Q: What does PBEsol+DMFT give for Fe3Ir (space group P4/mmm) (+3.6% biaxial strain in the (001) plane, other dimensions held)?
A: The maximum PM-phase persistent d-shell moment is 2.447 Bohr magnetons and the largest instantaneous d-shell magnetic moment is 2.714 Bohr magnetons.

Task: estimate the PET-OMAD-S (machine-learned potential) result for LaZr7Si8 (space group Cm).
Answer: bulk elastic modulus 126 GPa

Task: estimate the r²SCAN result for Mn3Pt (space group Pm-3n) (remark: not the ground state).
Answer: theoretical density 9.840 g/cc, mean nearest-neighbour distance 2.549 angstrom, lattice parameter a 4.952 angstrom and average Mn-site bond length (14 nearest neighbors) 2.878 angstrom

Q: What does r²SCAN give for BaMoBiO6 (space group P312)?
A: The formation enthalpy is -2.1 eV atom⁻¹.

Task: estimate the PBEsol result for Ta3Mn7FeAl (space group P3m1).
Answer: mean atomic volume 12 Å³ per atom

Task: estimate the PBEsol result for SiNbO4 (space group I-4m2).
Answer: formation enthalpy -2.5 eV atom⁻¹

Q: What does RPA@r2SCAN give for In3PBi2 (space group P4/mmm)?
A: The formation enthalpy is 0.1 eV atom⁻¹.

Q: What does HSE06 give for C14H24N2NiO15P4 (space group C2/c) (-2% biaxial strain in the (001) plane)?
A: The calculated E_gap is 4.1 eV.

Q: What does MACE-MPA-0+D3(BJ) (machine-learned potential) give for LaYScAlO6 (space group R3) (remark: without LO-TO splitting)?
A: The highest optical phonon frequency at Γ is 701 cm-1.

Task: estimate the PBEsol result for Co3Zn2B2 (space group Cmmm) (AFM, alternating (001) planes) (remark: doubtful: the average over energy may be far from the value at the Fermi level itself, and can even change the other way).
Answer: electronic density of states near the Fermi level (within about 0.4 eV) 0.732 states/eV per atom

Q: What does MACE-MPA-0 (machine-learned potential) give for Y2SnGeO7 (space group Cm)?
A: The formation enthalpy is -2.7 eV atom⁻¹.

Q: What does SevenNet-l3i5 (machine-learned potential) give for IrPtNi2Si5 (space group Imm2)?
A: The formation enthalpy is -0.4 eV atom⁻¹.

Q: What does PBEsol give for Cr2PtB2 (space group Immm) (same cell size and shape as Cr2NiB2)?
A: The calculated E_gap is 0.0 eV.

Q: What does PET-OMat-S (machine-learned potential) give for Ba4SbTe2I (space group F222)?
A: The mean atomic volume is 45 Å³ per atom.

Q: What does LDA give for Na2ScH5 (space group P4/mmm)?
A: The mean atomic volume is 15 Å³ per atom.

Q: What does r2SCAN+rVV10 give for C24H16N2 (space group P2_1/c)?
A: The formation enthalpy is 0.0 eV atom⁻¹.

Task: estimate the PET-OMat-S (machine-learned potential) result for HfMnPd6 (space group P4/mmm).
Answer: formation enthalpy -0.6 eV atom⁻¹

Q: What does r²SCAN give for V5Ga4 (space group I4/mmm)?
A: The mean atomic volume is 14 Å³ per atom.

Task: estimate the PET-OMat-S (machine-learned potential) result for Hf2Co3NiSi4 (space group P-4m2).
Answer: bulk elastic modulus 182 GPa

Q: What does MACE-MPA-0 (machine-learned potential) give for In3CuAl3Ge2 (space group P-62m)?
A: The formation enthalpy is 0.1 eV atom⁻¹.

Q: What does PBEsol give for Al3Ga3P2As4 (space group P3m1)?
A: The formation enthalpy is -0.4 eV atom⁻¹.

Q: What does PBEsol give for RhAu (space group I4_1/amd)?
A: The mean atomic volume is 16 Å³ per atom.

Q: What does PBEsol+DMFT give for Fe2Al3Si (space group Fd-3m)?
A: The maximum PM-phase persistent d-shell moment is 0.236 Bohr magnetons, the largest instantaneous d-shell magnetic moment is 1.643 Bohr magnetons and the quasiparticle mass enhancement factor m*/mb is 1.314.

Task: estimate the PBEsol+DMFT result for L12 VPd3 (under biaxial strain of -0.5% in the (001) plane).
Answer: calculated E_gap 0.0 eV